{"formula": "LaMnFeSi2", "sg": "I-4m2", "xc": "HSEsol", "electronic DOS in a window of about ±0.2 eV centered on the Fermi energy [states/eV per atom]": 0.341, "degree of spin polarisation around E_F [%]": -33.25, "largest local spin magnetic moment μ_spin [μB]": 3.927}